First-principles data

## TaNbO4 (space group I41/a)
HSE results
computed least direct gap: 1.43 eV

## rhombohedral Mg3Rh3Bi (space group R-3m, No. 166)
r²SCAN results
shear modulus: 49 GPa
Young's modulus: 128 GPa

## α-Mg2C3
G0W0 with the Bethe-Salpeter equation (from r2SCAN) results
energy of the lowest direct exciton by G0W0 and the Bethe-Salpeter equation: 3.56 eV
computed binding energy of the exciton that the optical gap counts: 0.64 eV

## monoclinic La2Pt4B (space group C2/m, No. 12), (101) facet
r²SCAN results
surface energy: 0.96 J/m2

## rhombohedral ordered MgTe0.25Se0.75 (space group R-3m, No. 166)
r2SCAN+rVV10 results
density: 4.42 g/cm³
energy above competing phases: 34 meV/atom
cohesive energy: 3.56 eV/atom

## perovskite YRuO3
r²SCAN results
volume: 11.4 Å³/atom

## orthorhombic C2N2 (space group Pbca, No. 61), (001) facet
the study of adsorption in HSE06 (starting from r2SCAN+rVV10's structures) results
adsorption energy of CO by HSE06: -0.02 eV

## Pd5TlS (space group P4/mmm)
r²SCAN results
computed band gap: 0.00 eV

## monoclinic ScZr5N6 (space group C2/m, No. 12)
GGA-PBEsol results
shear modulus: 165 GPa
Young's modulus: 408 GPa

## rhombohedral BiFe(BO3)2 (space group R-3, No. 148)
r2SCAN+U results
formation energy: -2.13 eV/atom

## tetragonal Sc3Mg3Pt2 (space group P4/mmm, No. 123)
r²SCAN results
shear modulus: 41 GPa
Young's modulus: 102 GPa

## tetragonal Pd8In2Te (space group P4/mmm, No. 123)
r²SCAN results
volume: 16.9 Å³/atom